[HISS] N vacancy with added O near the interface of SiO2 on Si3N4, at a depth of 1.1 Å in amorphous SiO2 from interface 1 (remark: one site in one model; shallow levels aren't counted): stable charge with the Fermi level at the VBM of amorphous Si3N4 = 1 e, stable charge with the Fermi level at the CBM of amorphous Si3N4 = -1 e